Computed values

At the r²SCAN level, KPt2N (P4/mmm) shows a crystal density of 8.28 g/cm^3, an atomisation energy per atom of 4.14 eV per atom and a DOS at EF of 0.652 per eV per atom.
According to r²SCAN, Ca2YOF5 (P3m1) has a crystal density of 3.90 g/cm^3, an E_compound − E_competing phases of 25 meV per atom and an atomisation energy per atom of 5.93 eV per atom.
According to r²SCAN+rVV10, InTeCl (P213) has a crystal density of 4.76 g/cm^3, an E_compound − E_competing phases of 53 meV per atom and an atomisation energy per atom of 2.98 eV per atom.
According to rev-vdW-DF2, Zr2NBr2 (P-3m1) has a crystal density of 6.05 g/cm^3, an E_compound − E_competing phases of 4 meV per atom and a DOS at EF of 0.28 per eV per atom.
At the r²SCAN level, niobium monoxide (NbO) (Pm-3m) shows a crystal density of 7.23 g/cm^3, an E_compound − E_competing phases of -51 meV per atom, an atomisation energy per atom of 6.85 eV per atom and a DOS at EF of 0.35 per eV per atom. In experiments on it, the density is 7.3 g/cm³ (X-ray) and the cohesive energy is 7.3 eV per atom (heat of atomization of crystalline solid).
According to r²SCAN, YZnSn (P63/mmc) has a crystal density of 6.53 g/cm^3, an E_compound − E_competing phases of -63 meV per atom, an atomisation energy per atom of 3.64 eV per atom and a DOS at EF of 0.15 per eV per atom.
At the r²SCAN+rVV10 level, IrTaTe4 (P21/m) shows a crystal density of 8.99 g/cm^3, an E_compound − E_competing phases of 11 meV per atom, an atomisation energy per atom of 4.73 eV per atom and a DOS at EF of 0.16 per eV per atom.
At the r²SCAN+rVV10 level, Na3CrO3F3 (P1) shows a crystal density of 3.11 g/cm^3, an E_compound − E_competing phases of 71 meV per atom and an atomisation energy per atom of 4.26 eV per atom.
At the r²SCAN level, potassium formate (KHCO2) (Cmcm) shows a crystal density of 2.04 g/cm^3, an E_compound − E_competing phases of 96 meV per atom and an atomisation energy per atom of 4.67 eV per atom.
According to r²SCAN+rVV10, M-yttrium niobate has a crystal density of 5.58 g/cm^3, an E_compound − E_competing phases of -118 meV per atom and an atomisation energy per atom of 7.27 eV per atom. As measured, YNbO4 (C2/c) has a density of 5.52 g/cm³.
According to r²SCAN, Th2Au3N2 (I4/mmm) has a crystal density of 12.62 g/cm^3, an atomisation energy per atom of 5.65 eV per atom and a DOS at EF of 0.168 per eV per atom.
According to r²SCAN+rVV10, NaGe2N3 (Cmc21) has a crystal density of 4.81 g/cm^3, an E_compound − E_competing phases of -126 meV per atom and an atomisation energy per atom of 4.34 eV per atom.